Simulation summary

cadmium metastannate (CdSnO₃) [No. 167], -1% biaxial strain parallel to (0001) | r2SCAN | onset of strong absorption (10 per μm): 3.477 eV | reflectance at 589 nm: 14.23 % | refractive index at 589 nm: 2.211 | extinction coefficient at 589 nm: 0.013 | refractive index at 193 nm: 2.342 | extinction coefficient at 193 nm: 0.671
GeCl3 [R-3] | PBEsol0 | onset of strong absorption (10 per μm): 5.569 eV | extinction coefficient at 589 nm: 0.000
MgAl2GeO6 [R-3] | DD-RSH-CAM | onset of strong absorption (10 per μm): 9.070 eV | reflectance at 589 nm: 5.449 % | refractive index at 589 nm: 1.609 | extinction coefficient at 589 nm: 0.000 | refractive index at 193 nm: 1.705 | extinction coefficient at 193 nm: 0.000
chalcopyrite zinc tin diphosphide [No. 122], -2% biaxial strain parallel to (001) | PBEsol | onset of strong absorption (10 per μm): 1.785 eV | reflectance at 589 nm: 41.55 % | refractive index at 589 nm: 4.234 | extinction coefficient at 589 nm: 1.257 | refractive index at 193 nm: 1.266 | extinction coefficient at 193 nm: 2.566
SrCuSF [No. 129] | MS2 | onset of strong absorption (10 per μm): 3.151 eV | reflectance at 589 nm: 19.30 % | refractive index at 589 nm: 2.565 | extinction coefficient at 589 nm: 0.065 | refractive index at 193 nm: 2.222 | extinction coefficient at 193 nm: 0.693
SbSeBr [P3m1] | r2SCAN+D3(BJ) | onset of strong absorption (10 per μm): 2.022 eV | reflectance at 589 nm: 36.43 % | refractive index at 589 nm: 3.962 | extinction coefficient at 589 nm: 0.555 | refractive index at 193 nm: 0.846 | extinction coefficient at 193 nm: 1.737
orthorhombic CaZrO3 [Pnma], +0.8% uniaxial strain along [010] | r2SCAN | onset of strong absorption (10 per μm): 4.921 eV | reflectance at 589 nm: 12.78 % | refractive index at 589 nm: 2.113 | extinction coefficient at 589 nm: 0.000 | refractive index at 193 nm: 2.534 | extinction coefficient at 193 nm: 1.296 [lab value: unstrained CaZrO3 (orthorhombic perovskite, Pnma): refractive index 2.06 (at 589 nm, greatest principal value)]
lanthanum(III) fluoride (LaF₃) [No. 194], uniaxial strain ∥ [0001]: -2% | HSE06 | onset of strong absorption (10 per μm): 10.11 eV | reflectance at 589 nm: 5.589 % | refractive index at 589 nm: 1.619 | extinction coefficient at 589 nm: 0.000 | refractive index at 193 nm: 1.716 | extinction coefficient at 193 nm: 0.000 [lab value: unstrained LaF3 (P-3c1): refractive index 1.6 (single crystal, at 550 nm, birefringent)]